DFT results

[PBEsol + SOC] Hf₂TiN (Immm, No. 71): electron-phonon coupling strength = 0.34, percentage of the electron-phonon coupling constant λ from the three lowest branches = 33 %, superconducting transition temperature = 0.00 K, superconducting Tc from anisotropic theory = 0.00 K, renormalized Sommerfeld coefficient γ0(1 + λep) = 6.9 mJ/(K² mol of formula units), spin-summed Fermi-level DOS = 0.55 per eV per atom
[DFT (r2SCAN)] PrRuGe (P4/nmm, No. 129): electron-phonon coupling strength = 0.50, percentage of the electron-phonon coupling constant λ from the three lowest branches = 37 %, Tc (superconducting, no 4f moments) = 0.97 K, superconducting transition temperature from an anisotropic calculation without 4f moments = 1.0 K, Tc (McMillan, no 4f moments) = 1.1 K, superconducting transition temperature from the Allen–Dynes equation without 4f moments = 1.1 K
[DFT (r2SCAN)] LaNiP (P6₃/mmc, No. 194): electron-phonon coupling strength = 0.33, percentage of the electron-phonon coupling constant λ from the three lowest branches = 17 %, superconducting transition temperature = 0.00 K, superconducting Tc from anisotropic theory = 0.00 K, renormalized Sommerfeld coefficient γ0(1 + λep) = 4.7 mJ/(K² mol of formula units), spin-summed Fermi-level DOS = 0.50 per eV per atom
[DFT (PBEsol)] cubic perovskite SrFeO₃ (Pm3̄m, No. 221): λep (minority spin) = 0.29, transport e-ph coupling strength of minority-spin electrons = 0.36